DFT results

PET-OMat-S (machine-learned potential) run on Li2VNbO6 (Fm-3m) (remark: without LO-TO splitting) finished: highest optical phonon frequency at Γ = 915 cm-1